Calculations on the (001) facet of barite (BaSO4) (7.1 Å film) with HSE12 (remark: doubtful: it includes the strain energy of another functional's geometry) yield a surface energy of 0.34 J/m2.
With DFT (PBEsol), we obtain for the (001) facet of Ce2Ni2Sn (space group Immm, no. 71) (3.9 Å film) a net magnetic moment of 0.42 μB/atom.
With DFT (r2SCAN), we obtain for Sc5RhGa4 (space group P4/mmm, no. 123) a lattice constant a of 3.327 Å, a lattice constant c of 16.49 Å, a density of 5.521 g/cm³, a mean distance to the nearest neighbour of 2.863 Å and a shortest distance between two atoms of 2.803 Å.
Calculations on the (100) facet of TaFe2Pt (space group I-4m2, no. 119) (3.7 Å film) with TASK yield a work function of 3.96 eV.
With PBEsol+SOC, we obtain for the (101) facet of U2N2Te (space group I4/mmm, no. 139) (3.7 Å film) a density of states within about 0.2 eV of the Fermi level of 2.160 states/eV per atom, a largest spin moment on one atom of 1.538 μB and a largest orbital moment on one atom, in size of 2.643 μB.
Calculations on the (001) surface of Sr5Ga2 (space group C2/c) (12.1 Å film) with hybrid DFT (HSE06) yield a computed band gap of 0.00 eV.
Calculations on the (010) facet of LiC2HO2 (space group P-1, no. 2) (4.7 Å film) with r2SCAN+rVV10 yield an ionization energy of 6.50 eV.
Calculations on TaWMo2C4 (space group P3m1, no. 156) with PET-OMat-S (machine-learned potential) yield a formation energy of -0.23 eV/atom.
Calculations on a Cl_{O} center (6-fold site) in Ca10Bi4O3 (space group I4/mmm, no. 139) (1 in 6) with DFT (LDA) (remark: doubtful) yield a substitution energy of 3.91 eV.
With DFT (PBEsol), we obtain for the (10-10) surface of Ti3TaSn2 (space group P-3m1) (8.1 Å film) a computed band gap of 0.00 eV.
Calculations on an atomically thin sheet of ordered Hf0.5Zr0.5SSe (space group C2/m, no. 12) (5 layers) with r2SCAN+D3(BJ) yield a hole mass (harmonic mean over directions) of 0.234 m_e.
Calculations on the (100) facet of ordered InSe0.5S0.5 (space group P2/m, no. 10) (9.3 Å film) with optPBE-vdW yield a computed band gap of 0.00 eV.
With HISS+SOC, we obtain for the (001) facet of RuSeTe (space group P2_1/c, no. 14) (12.3 Å film) an electron affinity of 3.63 eV.
Calculations on a neutral Ge interstitial in Sn3Ge7Si6 (space group R3m) (48-atom cell, from the pure elements) with hybrid DFT (HSE06) (remark: doubtful: it includes the strain energy of another functional's geometry) yield a formation energy of 3.20 eV.
Calculations on a sheet of FeNb2S6 (space group C2/m) (1 layer) with rVV10 yield a cleavage energy of 0.43 J/m2.
With DFT (PBEsol), we obtain for SrCa2Au (space group P4mm, no. 99) a lattice constant a of 3.751 Å and a lattice constant c of 9.497 Å.
Calculations on TiNi2Si2 (space group I4/mmm, no. 139) with DFT (PBEsol) yield a density of states within about 0.4 eV of the Fermi level of 0.680 states/eV per atom, a shear modulus (Hill average) of 68.02 GPa, a Young's modulus (Hill average) of 181.3 GPa, an elastic constant C11 of 222.0 GPa, an elastic constant C12 of 141.5 GPa and an elastic constant C13 of 154.7 GPa.
Calculations on ordered Hf0.4Zr0.6C (space group C2/m, no. 12) with hybrid DFT (HSE06) (remark: doubtful: it includes the strain energy of another functional's geometry) yield a formation energy of -1.03 eV/atom.
With r2SCAN+D3(BJ), we obtain for TaVCdBr6 (space group Cm) a density of 5.994 g/cm³, a mean distance to the nearest neighbour of 2.656 Å, a lattice constant a of 14.53 Å, a lattice constant b of 3.644 Å, a lattice constant c of 9.080 Å and a β of the conventional cell of 108.3 °.
Calculations on the (100) facet of Ag3AsS4 (space group I-42m, no. 121) (11.3 Å film) with optPBE-vdW (remark: doubtful: it includes the strain energy of another functional's geometry) yield a surface energy of 0.42 J/m2.
Calculations on YGaCl4 (space group C2/m) with hybrid DFT (HSE06) yield a computed band gap of 3.64 eV.
With hybrid DFT (HSE06), we obtain for the (100) facet of CaMnRuGe2 (space group I-4m2, no. 119) (4.0 Å film) a computed band gap of 0.00 eV.
Calculations on a V_{O}[0] center (next to 2 Zr) in Ba3Zr2TiO9 (space group P-3m1, no. 164) (30-atom cell) with EV93 (remark: doubtful: the moment doesn't fit the electron count, so bands are partly filled on this k-mesh) yield a net spin moment of the cell of 1.823 μB and a largest spin moment on one atom of 0.298 μB.
With DFT (r2SCAN), we obtain for Ta2NiSi2 (space group C2/m, no. 12) a volume of 14.0 Å³/atom.
With DFT (PBEsol), we obtain for a (110)-oriented film of CuGaTe2 (about 8 Å thick) an electron affinity of 3.92 eV.
With DFT (PBEsol), we obtain for a Cd_{Sn} center in ζ-Cu10Sn3 (space group P6_3/m, no. 176) (1 in 6) (remark: doubtful) a density of states within about 0.4 eV of the Fermi level of 0.228 states/eV per atom.
With DFT (r2SCAN), we obtain for PdCu5Zn6 (space group Cmmm, no. 65) a density of states within about 0.4 eV of the Fermi level of 0.274 states/eV per atom.
Calculations on In6TeSeF14 (space group Cm, no. 8) with rev-vdW-DF2 yield an energy of mixing from In3SeF7 and In3TeF7 in the P3m1 structure of 0.701 meV/atom.
Calculations on a (11-20)-oriented film of Ta4SnC2P (about 8 Å thick (on the ordered crystal's own axes), with Si for the outermost Sn) with DFT (PBEsol) yield a work function of 4.25 eV.
Calculations on a vanadium-for-Ta substitution (4-fold site) in ordered TaWS3.5Te0.5 (space group P1, no. 1) (1 in 4) with DFT (LDA) yield a density of states within about 0.4 eV of the Fermi level of 0.496 states/eV per atom, a net spin moment of the cell of 0.004 μB and a largest spin moment on one atom of 0.002 μB.
With hybrid DFT (HSE06), we obtain for the (100) facet of La5Ga2 (space group Ibam, no. 72) (7.9 Å film) (remark: doubtful: it includes the strain energy of another functional's geometry) a surface energy of 0.96 J/m2.
With DFT (PBEsol), we obtain for Ag2AuIn (space group P3m1) (remark: doubtful) a density of states within about 0.2 eV of the Fermi level of 0.253 states/eV per atom and a mean Fermi velocity of 11.30 10⁵ m/s.